First-principles data

FeAu<sub>4</sub> (R-3m) by MACE-MPA-0 (machine-learned potential) → shear modulus (Hill average) 17.83 GPa, Young's modulus (Hill average) 51.14 GPa, elastic constant C11 153.0 GPa, elastic constant C12 119.9 GPa, elastic constant C13 109.0 GPa, elastic constant C33 174.4 GPa
WMoS<sub>6</sub> (P4/mmm) by PET-MAD-S 1.6 (machine-learned potential) → shear modulus (Hill average) 33.16 GPa, Young's modulus (Hill average) 90.38 GPa, elastic constant C11 152.2 GPa, elastic constant C12 124.5 GPa, elastic constant C13 49.19 GPa, elastic constant C33 237.9 GPa
Zn<sub>2</sub>Cl<sub>3</sub>Br (P3m1) by PET-OMat-S+D3(BJ) (machine-learned potential) → shear modulus (Hill average) 11.70 GPa, Young's modulus (Hill average) 30.51 GPa, elastic constant C11 69.68 GPa, elastic constant C12 31.99 GPa, elastic constant C13 9.19 GPa, elastic constant C33 27.76 GPa
CoMo<sub>3</sub> (Immm) by EAM (force field) (remark: not the ground state) → shear modulus (Hill average) 90.79 GPa, Young's modulus (Hill average) 233.9 GPa, Poisson's ratio (Hill average) 0.288, longitudinal speed of sound in a polycrystal 5.633 km/s, transverse speed of sound in a polycrystal 3.072 km/s, elastic Debye temperature 414.0 K